According to r2SCAN+SOC, B substituting for C in Nb2CN [P63/mmc] (1 in 8) has a DOS within ~0.4 eV of EF of 0.366 states/eV per atom.
According to DFT (PBEsol), Au3Ge2 [#2] has a DOS within ~0.2 eV of EF of 0.350 states/eV per atom.
According to MACE-MPA-0 (machine-learned potential), a neutral Ga-site vacancy in Ti2GaC [#166] (64-atom cell, μi = μi(pure element)) has an E_f of 2.16 eV.
At the hybrid DFT (HSE06) level, Ta2PdSe6 [C2/m] shows a DOS within ~0.4 eV of EF of 0.121 states/eV per atom.
According to r2SCAN+rVV10, InGa5Al2As8 [#5] has a directionally averaged hole effective mass (harmonic mean) of 0.160 m0 and an enthalpy of mixing ΔH_mix from the I-42m end members In3AlAs4 and Ga3AlAs4 of 7.631 meV per atom.
At the DFT (PBEsol) level, Y4CN [#74] shows a volume per atom of 21.1 Å3/atom.
According to MACE-MPA-0 (machine-learned potential), the (010) surface of Sr2HfBiO6 [P21/c] (6.0 Å film) has a specific surface energy of 0.79 J/m².
According to DFT (r2SCAN), W substituting for Ni in L12 MnNi3 [Pm-3m] (1 in 24) (remark: doubtful: it includes the strain energy of another functional's geometry) has a substitution energy of 1.16 eV.
At the hybrid DFT (HSE06) level, Pt substituting for Ir in SrIr2O6 [P-31m] (1 in 6) (remark: doubtful) shows a total magnetic moment per cell of 3 μ_B and a maximum spin magnetic moment on a single atom of 1.146 μ_B.
According to BLYP, a Si-on-O substitution (6-fold site) in Ba3SrNb2O9 [#164] (substituted fraction x = 1/18) (remark: doubtful: it includes the strain energy of another functional's geometry) has a substitution energy of 8.12 eV.
According to PET-OMAD-S (machine-learned potential), a Ga-on-Ge substitution in kesterite-type Cu2ZnGeTe4 (substituted fraction x = 1/5) has a substitution energy of -0.74 eV.
According to DFT (r2SCAN), an Ag-on-Mg substitution in MgYRh [#62] (substituted fraction x = 1/8) has an a of 7.038 Å, a b of 4.082 Å, a unit cell dimension c of 8.530 Å, an average bond length at the dopant site (12 nearest neighbors) of 3.059 Å and a ΔV/V (per-atom volumes) of -0.664 %.